Simulation summary

| Formula | Symmetry | Case | Functional | Remark | Result |
|---|---|---|---|---|---|
| MoVZr | Imma | - | PBEsol | - | computed band gap 0.0 eV |
| Zn$_2$RuZr$_3$ | P4/mmm | - | PBEsol+SOC | - | electronic density of states near the Fermi level (within about 0.2 eV) 0.460 states/eV per atom |
| Si$_5$C$_3$Ge$_2$ | Imm2 | - | HSE06 | - | enthalpy of formation 0.2 eV per atom |
| Al$_6$P$_2$AsSb$_3$ | P3m1 | +3% biaxial strain parallel to (11$\bar{2}$0) | PET-OMAD-S (machine-learned potential) | without LO-TO splitting | top zone-centre optical mode 390 cm-1 |